Compound & Space group & Case & Method & Ionization potential (IP) [eV] \\
\hline
monoclinic Bi$_2$AgS$_3$F & No. 11 & (010) face, t$_{film}$ = 9.8 Å & r²SCAN & 4.96 \\